We ran HSE06-D3(BJ)//r²SCAN+rVV10 with a ωB97M-V cluster correction on the etch step H(g) → H (on the site's own Si), with the surface's Si-Si (the named bond) parted, which frees SiH2(OH)2 (the first reaction of H• near the Si-Si back bond of (*Si)SiH(OH)2) on (111) surface of silicon with one H atop every top-layer Si atom (in-plane supercell area: 1.15 nm2) (remark: not checked against measurements; its electronic state is in doubt) and found that its reaction energy (from the separated reactants to the product) is -1.27 eV.
We ran ωB97X-D3(BJ) on gaseous POBr3⁻ (doublet, anion of: tribromooxophosphorus) and found that its Hirshfeld charge on the P atom is 0.26 e, its Hirshfeld charge on the O atom is -0.40 e, its least positive Hirshfeld charge on one Br atom is -0.31 e, its most positive Hirshfeld charge on one Br atom is -0.25 e, its Hirshfeld spin population on the P atom is 0.25 and its Hirshfeld spin population on the O atom is 0.00.
We ran r²SCAN+rVV10 on the reaction Zr* + 4 F* + PMe3(g) → Zr vacancy + ZrF4(PMe3)(g) at a top Zr atom (originally bonded to 6 F) on β-ZrF4(100) (1.54 nm² cell) (remark: not checked against measurements) and found that its overall reaction energy per atom removed is 2.53 eV.
When the Er_Si defect in β-silicon nitride is calculated with DFT-r2SCAN, the Bader charge of the Er atom (defect charge 0) is 2.01 e and the Bader charge of the Er atom (defect charge -1) is 1.95 e.